With r²SCAN+rVV10, we obtain for Ce-doped t-ZrO2 (P42/nmc) at 6.25% of cation sites, with dopants filling successive neighbouring cation planes perpendicular to the polar-phase c axis (fully relaxed Zr30Ce2O64 supercell) a density ρ of 6.170 g/cm3 and an effective IR-active phonon frequency of 212 cm⁻¹.
Calculations on randomly distributed O interstitials in Ni2Si in Pnma, orthorhombic (6.2 for every 100 atomic sites of the perfect crystal) with PBEsol yield a density ρ of 7.33 g/cm3 and a (V − V_perfect)/V_perfect at equal number of lattice sites (uncertainty ≥ 0.5 pp) of 5.4 %.
With r²SCAN+rVV10, we obtain for Ga-substituted m-phase Hf0.5Zr0.5O2 (P21/c) with a Ga cation fraction of 6.25% and a compensating O-vacancy fraction of 1.56% (epitaxially strained to the (111) plane of the polar phase at +3% biaxial strain, in its own lowest-energy orientation, single Hf15Zr15Ga2O63 SQS) a density ρ of 7.971 g/cm3 and an effective IR-active phonon frequency of 318 cm⁻¹.
Calculations on Ti-substituted HfO2 (monoclinic, P21/c) with a Ti cation fraction of 6.25% (epitaxially strained to the (001) plane of the polar phase at -3% biaxial strain, in its own lowest-energy orientation, single Hf30Ti2O64 SQS) with r²SCAN+rVV10 yield a density ρ of 10.297 g/cm3 and an effective IR-active phonon frequency of 366 cm⁻¹.
Calculations on solid In(C9H11F6N2O)(Me)2 (C9H11F6N2O has SMILES CN(C)CCN=C(C=C([O-])C(F)(F)F)C(F)(F)F) (molecular crystal, space group P21/c, 4 formula units per primitive cell, an ordered model of a disordered crystal) with rev-vdW-DF2 yield a density ρ of 1.809 g/cm3, a lattice constant along the unique axis of 10.987 Å and a frequency of the lowest optical mode at the Γ point of 10 cm⁻¹.
Calculations on solid Ti2(C6H15NSi)2(NMe2)4 (C6H15NSi has SMILES CC(C)(C)[Si](C)(C)[N-2]) (molecular crystal, space group P21/c, 2 formula units per primitive cell) with rev-vdW-DF2 yield a density ρ of 1.173 g/cm3, a lattice constant along the unique axis of 13.272 Å and a frequency of the lowest optical mode at the Γ point of 28 cm⁻¹.
Calculations on solid C9H21O3Sb (SMILES CC(C)[O][Sb]([O]C(C)C)[O]C(C)C) (molecular crystal of Pbca symmetry, primitive cell containing 8 formula units) with rev-vdW-DF2 yield a density ρ of 1.569 g/cm3, a smallest lattice constant of 8.917 Å, a second-longest unit-cell edge of 15.253 Å and a length of the longest crystallographic axis of 18.607 Å.
With r²SCAN+rVV10, we obtain for AlN (wurtzite), Gd content 8.33% of cation sites ((0001) growth plane, -3% biaxial strain, disorder represented by a single quasi-random Al44Gd4N48 supercell) a density ρ of 4.098 g/cm3, an ω_eff,⊥ of the polar phonons (⊥ c) of 668 cm⁻¹ and an effective polar phonon frequency (∥ c) of 608 cm⁻¹.
With r²SCAN+rVV10, we obtain for Pca2₁ Hf0.5Zr0.5O2 with 18.8% Sm on cation sites, compensated by vacancies on 4.69% of O sites (no applied stress, one SQS realization with cell contents Hf13Zr13Sm6O61) (remark: the polar phase is strongly distorted; a more distorted form of the stress-free polar phase is lower) a density ρ of 7.978 g/cm3 and an effective IR-active phonon frequency of 262 cm⁻¹.
With r²SCAN+rVV10, we obtain for wurtzite GaN with Mg on 16.7% of the cation sites and Zr on 16.7% of the cation sites ((0001) film at +2% biaxial strain, one quasi-random Ga32Mg8Zr8N48 cell) a density ρ of 5.325 g/cm3, an ω_eff,⊥ of the polar phonons (⊥ c) of 505 cm⁻¹ and an effective polar phonon frequency (∥ c) of 416 cm⁻¹.
With r²SCAN+rVV10, we obtain for HfO2 in the tetragonal P42/nmc phase with 6.25% titanium substitution on the cation sublattice (no applied stress, one SQS realization with cell contents Hf30Ti2O64) (remark: the tetragonal cell is distorted, and is tetragonal only on average) a density ρ of 10.181 g/cm3.
With r²SCAN+rVV10, we obtain for P42/nmc tetragonal Hf0.5Zr0.5O2, Gd on 6.25% of cation sites, compensating O vacancies on 1.56% of O sites (epitaxially strained to the (001) plane of the polar phase at -1% biaxial strain, in its own lowest-energy orientation, single Hf15Zr15Gd2O63 SQS) (remark: the tetragonal cell is distorted, and is tetragonal only on average) a density ρ of 8.227 g/cm3 and an effective IR-active phonon frequency of 231 cm⁻¹.